First-principles data

Task: estimate the PBEsol result for γ-trilithium phosphate ((010)-plane biaxial strain: +1%).
Answer: energy difference ΔE with respect to the unstrained lattice 0.669 meV/atom and mean in-plane normal stress in the tension-positive convention 1.125 GPa

Task: estimate the Stillinger-Weber (force field) result for Zn5Cd3S6Te2 (P3m1) ((0001)-plane biaxial strain: -0.8%).
Answer: energy difference ΔE with respect to the unstrained lattice 1.750 meV/atom and mean in-plane normal stress in the tension-positive convention -1.497 GPa

Q: What does PET-OMat-S+D3(BJ) (machine-learned potential) give for intermetallic TaMnCoAl (F-43m) (+2.4% biaxial strain parallel to (110), zero out-of-plane strain)?
A: The energy difference ΔE with respect to the unstrained lattice is 22.81 meV/atom and the mean in-plane normal stress in the tension-positive convention is 11.23 GPa.

Q: What does r2SCAN give for tantalum diarsenide (C2/m) (uniaxial ε_[010] = +3%, ε⊥ = 0)?
A: The energy difference ΔE with respect to the unstrained lattice is 11.39 meV/atom and the uniaxial tensile stress (negative in compression) is 6.624 GPa.

Task: estimate the r2SCAN+D3(BJ) result for C14H14N4O6 (P-1) (under uniaxial strain of +1.5% in the [100] direction).
Answer: energy difference ΔE with respect to the unstrained lattice 0.076 meV/atom and uniaxial tensile stress (negative in compression) 0.169 GPa

Q: What does PET-OMAD-S (machine-learned potential) give for magnesium acetylide (P42/mnm) ((001)-plane biaxial strain: -0.8%)?
A: The energy difference ΔE with respect to the unstrained lattice is 1.253 meV/atom and the mean in-plane normal stress in the tension-positive convention is -2.028 GPa.

Task: estimate the LDA result for tin(IV) sulfide (R-3m) (under uniaxial strain of -1.2% in the [1-100] direction).
Answer: energy difference ΔE with respect to the unstrained lattice 1.180 meV/atom and uniaxial tensile stress (negative in compression) -1.419 GPa

Q: What does LDA give for alpha-quartz silicon dioxide (shear strain of +1.2% between the [11-20] and [0001] directions)?
A: The energy difference ΔE with respect to the unstrained lattice is 0.284 meV/atom and the shear stress is 0.615 GPa.

Task: estimate the r2SCAN result for SrCF (C2/m) (-4.5% biaxial strain parallel to (001), zero out-of-plane strain).
Answer: energy difference ΔE with respect to the unstrained lattice 36.32 meV/atom and mean in-plane normal stress in the tension-positive convention -7.727 GPa

Task: estimate the MACE-MPA-0 (machine-learned potential) result for La6AgAuO12 (C2/m) (-1.5% biaxial strain in the (001) plane).
Answer: energy difference ΔE with respect to the unstrained lattice 5.186 meV/atom and mean in-plane normal stress in the tension-positive convention -3.527 GPa

Task: estimate the MEAM (force field) result for intermetallic Mn6Fe3Co2Ni (Cm) ((001)-plane biaxial strain: +0.5%).
Answer: energy difference ΔE with respect to the unstrained lattice 0.367 meV/atom and mean in-plane normal stress in the tension-positive convention 0.976 GPa

Task: estimate the SevenNet-l3i5 (machine-learned potential) result for calcium niobium tin germanide (Ca2Nb2SnGe) (Cmcm) (under uniaxial strain of +1% in the [010] direction).
Answer: energy difference ΔE with respect to the unstrained lattice 0.484 meV/atom and uniaxial tensile stress (negative in compression) 0.648 GPa

Task: estimate the PBEsol result for intermetallic Sc5Pt4Li (P4/mmm) ((001)-plane biaxial strain: -1.6%) (remark: doubtful).
Answer: energy difference ΔE with respect to the unstrained lattice 6.940 meV/atom

Q: What does r2SCAN give for intermetallic AgCu8 (P-31m) (under uniaxial strain of -0.5% in the [1-100] direction)?
A: The energy difference ΔE with respect to the unstrained lattice is 0.234 meV/atom and the uniaxial tensile stress (negative in compression) is -0.916 GPa.

Task: estimate the PET-OMAD-S (machine-learned potential) result for Ag2SrSeTe (P3m1) ((10-10)-plane biaxial strain: -1.5%).
Answer: energy difference ΔE with respect to the unstrained lattice 2.702 meV/atom and mean in-plane normal stress in the tension-positive convention -1.117 GPa

Task: estimate the PET-OMAD-S (machine-learned potential) result for potassium zirconium titanium oxide (K2ZrTiO6) (Cm) (uniaxial ε_[100] = +1.6%, ε⊥ = 0).
Answer: energy difference ΔE with respect to the unstrained lattice 1.509 meV/atom and uniaxial tensile stress (negative in compression) 2.266 GPa

Task: estimate the PET-OMAD-S (machine-learned potential) result for Al2Ga5P4Sb3 (R3m) ((10-10)-plane biaxial strain: -1.2%).
Answer: energy difference ΔE with respect to the unstrained lattice 2.642 meV/atom and mean in-plane normal stress in the tension-positive convention -1.480 GPa

Task: estimate the r2SCAN result for Mg2HgS2Te (P3m1) (uniaxial ε_[0001] = +1%, ε⊥ = 0).
Answer: energy difference ΔE with respect to the unstrained lattice 0.668 meV/atom and uniaxial tensile stress (negative in compression) 0.818 GPa

Task: estimate the SevenNet-l3i5+D3(BJ) (machine-learned potential) result for barium aluminum niobate (Fm-3m) ((111)-plane biaxial strain: +1%).
Answer: energy difference ΔE with respect to the unstrained lattice 2.887 meV/atom and mean in-plane normal stress in the tension-positive convention 3.526 GPa

Task: estimate the PET-OMat-S (machine-learned potential) result for Sc3Sn3Si2 (P-62m) (+5.4% shear strain between [1-100] and [11-20]).
Answer: energy difference ΔE with respect to the unstrained lattice 4.683 meV/atom and shear stress 1.265 GPa

Task: estimate the r2SCAN result for D022 Pt3V (I4/mmm) ((001)-plane biaxial strain: +2.4%) (remark: doubtful).
Answer: energy difference ΔE with respect to the unstrained lattice 18.19 meV/atom and mean in-plane normal stress in the tension-positive convention 7.615 GPa

Task: estimate the PBEsol result for sodium scandium indium chloride (Na2ScInCl6) (R3) (under uniaxial strain of +1.5% in the [1-100] direction).
Answer: energy difference ΔE with respect to the unstrained lattice 0.234 meV/atom and uniaxial tensile stress (negative in compression) 0.241 GPa

Q: What does PBEsol give for tetragonal cesium lead tribromide (under uniaxial strain of -2% in the [100] direction)?
A: The energy difference ΔE with respect to the unstrained lattice is 0.629 meV/atom and the uniaxial tensile stress (negative in compression) is -0.245 GPa.

Task: estimate the Stillinger-Weber (force field) result for Zn5CdSSe5 (P3m1) (uniaxial ε_[11-20] = -2.4%, ε⊥ = 0).
Answer: energy difference ΔE with respect to the unstrained lattice 4.441 meV/atom and uniaxial tensile stress (negative in compression) -2.587 GPa